First-principles data

crystal	symmetry	system	experiment	theory	remark	result
Ag2CuIn	P3m1	(11-20) surface, 6.0 Å film	-	r2SCAN	-	work function φ 4.3 eV
HfW3O8	C2/m	-	-	LAK	-	density of electronic states g(E) within roughly 0.4 eV on either side of the Fermi level 0.400 states/eV per atom
Hf3Zr3Si2O16	F222	-	-	PBE	doubtful: it includes the strain energy of another functional's geometry	ΔHf -3.2 eV per atom
Ga4Sb3P	#215	-	-	PBEsol	doubtful: it includes the strain energy of another functional's geometry	enthalpy of mixing ΔH_mix from the F-43m end members GaSb and GaP 43.02 meV/atom
NbTiSr2O6	#123	-	-	PBEsol	-	a 3.961 Å; length of lattice vector c 7.915 Å; ρ 5.508 g/cm³; mean nearest-neighbour distance 2.121 Å; mean separation ⟨d⟩ between titanium and its 6 closest neighbors 1.975 Å
AlGa3N3As	#156	-	-	r2SCAN	-	density of electronic states g(E) within roughly 0.4 eV on either side of the Fermi level 0.086 states/eV per atom
rock-salt TiC	Fm-3m	neutral C vacancy, 32-atom cell, Ti-rich	-	LDA	doubtful: it includes the strain energy of another functional's geometry	formation enthalpy -0.9 eV
Nb2CS2	-	Sb substitutional on S in a sheet, 25% Sb doping	-	LDA	doubtful	work function φ 5.9 eV
PbCaZrTiO6	I-4	-	-	PBE	doubtful	mh* (harmonic average over directions) 1.412 m_0
AlGa2As2Sb	#44	(010) face, 6.2 Å slab	-	HSEsol	-	ionization energy 5.2 eV
BiSb	P21/m	-	BiSb (R-3m): density 8.392 g/cm³ (284.15 K, specific gravity of Bi-Sb alloy)	PBE	-	a 4.764 Å; lattice constant b 4.487 Å; length of lattice vector c 6.538 Å; ρ 7.891 g/cm³; mean nearest-neighbour distance 2.991 Å; lattice parameter β (conventional cell) 95.10 deg
GeSiCSn	#156	neutral vacancy on the Sn sublattice, 36-atom simulation cell, with respect to the elemental phases	-	PET-OMAD-S (machine-learned potential)	-	formation enthalpy 4.1 eV
wurtzite InSb	P63mc	(11-20) surface, 9.2 Å film	InSb (F-43m): ionisation energy 4.77 eV	PBEsol	-	ionization energy 4.8 eV
Na3Cl2Br	#139	neutral vacancy on the Na sublattice (next to 4 Br and 2 Cl), cell size N_atoms = 30	-	r2SCAN	-	total spin magnetic moment of the cell 1 μB; maximum atom-resolved spin moment 0.153 μB
Ta2O5	#65	Ti substitutional on Ta, +0.8% (001) epitaxial strain, dopant fraction 1/12	-	r2SCAN	-	substitution energy 2.2 eV
GaIn3Te2Se2	#5	(100) face, 12.2 Å slab	-	r2SCAN	doubtful: the cells may differ in a second way, such as a distortion that only some of them made, so their differences needn't come from the stated change	surface formation energy 0.1 J m-2